DFT results

With DFT-r2SCAN, we obtain for Zr₅Pt₃B (space group P6₃/mcm, no. 193) a mean atomic volume of 18.1 Å3/atom.